Simulation summary

YPdAu2 (Pmmn) by DFT-r2SCAN -> modulus of rigidity (G) 41.0 GPa, modulus of elasticity in tension 111 GPa, Poisson's ratio 0.35, crystallographic density Dx 13 g/cc, inverse volume compressibility 126 GPa, elastic anisotropy index Aᵁ 0.46
Zr3VIn2C2 (P3m1) by DFT-r2SCAN -> modulus of rigidity (G) 87.9 GPa, modulus of elasticity in tension 213 GPa, Poisson's ratio 0.21, crystallographic density Dx 6.96 g/cc, inverse volume compressibility 122 GPa, elastic anisotropy index Aᵁ 0.02
Ta2Fe3Ru (P63/mmc) by DFT-r2SCAN -> modulus of rigidity (G) 79.5 GPa, modulus of elasticity in tension 210 GPa, Poisson's ratio 0.32, crystallographic density Dx 12.5 g/cc, inverse volume compressibility 198 GPa, elastic anisotropy index Aᵁ 0.18
KAl(CO3)(OH)2 (Cmcm) by DFT-r2SCAN -> modulus of rigidity (G) 15.3 GPa, modulus of elasticity in tension 41.6 GPa, Poisson's ratio 0.36, crystallographic density Dx 2.51 g/cc, inverse volume compressibility 41.0 GPa, elastic anisotropy index Aᵁ 10
Ag1 Pt1 S3 Sb1 (P212121) by DFT-r2SCAN -> modulus of rigidity (G) 11.3 GPa, modulus of elasticity in tension 30.1 GPa, Poisson's ratio 0.33, crystallographic density Dx 6.50 g/cc, inverse volume compressibility 24.3 GPa, elastic anisotropy index Aᵁ 1.9
ZrPd3Au2 (Cmmm) by DFT-r2SCAN -> modulus of rigidity (G) 63.3 GPa, modulus of elasticity in tension 169 GPa, Poisson's ratio 0.33, crystallographic density Dx 13.5 g/cc, inverse volume compressibility 170 GPa, elastic anisotropy index Aᵁ 0.37
Mn6O5F7 (C2) by r2SCAN+U -> modulus of rigidity (G) 48.7 GPa, modulus of elasticity in tension 130 GPa, Poisson's ratio 0.34, crystallographic density Dx 4.43 g/cc, inverse volume compressibility 124 GPa, elastic anisotropy index Aᵁ 1.7
Cu3 Hf2 Rh1 (P4mm) by DFT-r2SCAN -> modulus of rigidity (G) 51.6 GPa, modulus of elasticity in tension 140 GPa, Poisson's ratio 0.35, crystallographic density Dx 11.8 g/cc, inverse volume compressibility 160 GPa, elastic anisotropy index Aᵁ 3.9
Au2 Cu1 Sn4 (C2/m) by DFT-r2SCAN -> modulus of rigidity (G) 27.9 GPa, modulus of elasticity in tension 74.2 GPa, Poisson's ratio 0.33, crystallographic density Dx 9.82 g/cc, inverse volume compressibility 73.6 GPa, elastic anisotropy index Aᵁ 1.6
As1 Ca1 Mg2 P1 (P3m1) by DFT-r2SCAN -> modulus of rigidity (G) 43.0 GPa, modulus of elasticity in tension 103 GPa, Poisson's ratio 0.20, crystallographic density Dx 2.88 g/cc, inverse volume compressibility 57.7 GPa, elastic anisotropy index Aᵁ 0.05
SrRh2Al5 (Immm) by DFT-r2SCAN -> modulus of rigidity (G) 40.1 GPa, modulus of elasticity in tension 102 GPa, Poisson's ratio 0.27, crystallographic density Dx 4.77 g/cc, inverse volume compressibility 73.5 GPa, elastic anisotropy index Aᵁ 0.40
Sr2F5 (Ibam) by DFT-r2SCAN -> modulus of rigidity (G) 38.5 GPa, modulus of elasticity in tension 98.7 GPa, Poisson's ratio 0.28, crystallographic density Dx 4.58 g/cc, inverse volume compressibility 73.6 GPa, elastic anisotropy index Aᵁ 0.16
Cu3 S4 Sb1 (Pmn21) by DFT-r2SCAN -> modulus of rigidity (G) 31.3 GPa, modulus of elasticity in tension 82.6 GPa, Poisson's ratio 0.32, crystallographic density Dx 4.73 g/cc, inverse volume compressibility 76.2 GPa, elastic anisotropy index Aᵁ 0.31 [experiment: Cu3 S4 Sb1 (famatinite, I-42m): density 4.635 g/cm³ (300 K)]
Pd1 Pt5 (Cmmm) by DFT-r2SCAN -> modulus of rigidity (G) 52.3 GPa, modulus of elasticity in tension 147 GPa, Poisson's ratio 0.40, crystallographic density Dx 19.4 g/cc, inverse volume compressibility 246 GPa, elastic anisotropy index Aᵁ 38
ordered Mg0.75Zn0.25O (R-3m) by DFT-r2SCAN -> modulus of rigidity (G) 111 GPa, modulus of elasticity in tension 274 GPa, Poisson's ratio 0.24, crystallographic density Dx 4.47 g/cc, inverse volume compressibility 173 GPa, elastic anisotropy index Aᵁ 0.38
CsNa2Li4B7O14 (P-1) by DFT-r2SCAN -> modulus of rigidity (G) 28.4 GPa, modulus of elasticity in tension 73.3 GPa, Poisson's ratio 0.29, crystallographic density Dx 2.76 g/cc, inverse volume compressibility 55.5 GPa, elastic anisotropy index Aᵁ 1.4